Ni3Pt4Cu (P4/mmm), at 5 GPa | HSE06 | total magnetic moment per atom: 0.58 μB/atom
Ti4CoCu8Al3 (P4/mmm), -1.6% biaxial strain in the (001) plane | HSE06 (remark: doubtful: the cells may be in different spin or electronic states, so their differences needn't come from the stated change) | total magnetic moment per atom: 0.37 μB/atom
Ni5Fe (P-62m) | PBEsol+SOC | total magnetic moment per atom: 0.95 μB/atom
VFeO4 (Cmmm) | r²SCAN (remark: doubtful: the cell may not be fully relaxed) | total magnetic moment per atom: 0.82 μB/atom